Simulation summary

Al4Sb3As in P-43m, H_As center, alloy with ordered site occupancies, growth conditions best suited to forming the defect, μ_H − μ_H(elemental) = -0.71 eV, μ_As − μ_As(elemental) = -1.22 eV / r²SCAN+rVV10 with HSE06 band edges (remark: not checked against measurements) / formation energy with Fermi level at valence band top (charge +2): 2.29 eV / formation energy with Fermi level at valence band top (charge +1): 3.02 eV / formation energy with Fermi level at valence band top (charge 0): 3.29 eV / formation energy with Fermi level at valence band top (charge -1): 4.37 eV / formation energy with Fermi level at valence band top (charge -2): 5.55 eV / formation energy with Fermi level in mid gap: 3.29 eV
ScAl7N8 in Cm, K on Sc's site, an ordered alloy, in the growth that favours it most, with chemical potentials relative to the elements of 0 eV for K and -3.33 eV for Sc / r²SCAN with HSE06 band edges + a polaron self-interaction correction (remark: the host itself is unstable; the chemical potentials are unsure; not converged with the cell's size; not checked against measurements) / formation energy with Fermi level at valence band top (charge -1): 8.05 eV / formation energy with Fermi level in mid gap: 5.38 eV
boron carbide in Cm, Ag_i center, under the most favourable growth conditions for the dopant, Δμ_Ag = 0 eV relative to the elemental phase / r²SCAN with HSE06 band edges (remark: a lower state may be missing; the guest may have taken a host atom's site; not checked against measurements) / formation energy with Fermi level at valence band top (charge -2): 14.57 eV / formation energy with Fermi level at valence band top (charge -3): 17.92 eV
ZnTe in F-43m, Nb on Zn's site, in the growth that favours it most, with chemical potentials relative to the elements of -0.22 eV for Nb and -0.25 eV for Zn / r²SCAN+rVV10 with HSE06 band edges (remark: the defect may not keep this charge in a larger cell; not checked against measurements) / formation energy with Fermi level at valence band top (charge -2): 7.80 eV
InAl3P4 in P-43m, Si_i center, ordered phase of the alloy, optimal growth conditions for incorporation, Si chemical potential 0 eV relative to its elemental reference / r²SCAN with HSE06 band edges (remark: a lower state may be missing; the guest may have taken a host atom's site; an unsure finite-size correction; not checked against measurements) / formation energy with Fermi level at valence band top (charge +4): 0.09 eV
GaAl7N8 in Cm, Nb_Ga center, alloy with ordered site occupancies, growth conditions best suited to forming the defect, μ_Nb − μ_Nb(elemental) = -1.36 eV, μ_Ga − μ_Ga(elemental) = -0.01 eV / r²SCAN with HSE06 band edges (remark: an unsure finite-size correction; not checked against measurements) / formation energy with Fermi level at valence band top (charge -3): 19.93 eV
cadmium telluride, Cu_i center, under the most favourable growth conditions for the dopant, Δμ_Cu = 0 eV relative to the elemental phase / r²SCAN+rVV10 with HSE06 band edges + a hydrogenic model with r²SCAN's band mass (remark: a lower state may be missing; not checked against measurements) / formation energy with Fermi level at valence band top (charge 0): 1.76 eV
Ge4Se3S in P-1, Sc_Ge center, ordered alloy, Wyckoff 2i, coordinated by 1 S and 2 Se at an average distance of 2.53 Å, most favourable growth limit, chemical potentials relative to the elemental phases of -4.65 eV (Sc) and 0 eV (Ge) / r²SCAN+rVV10 with HSE06 band edges + a hydrogenic model with r²SCAN's band mass (remark: not checked against measurements) / formation energy with Fermi level at valence band top (charge 0): 2.44 eV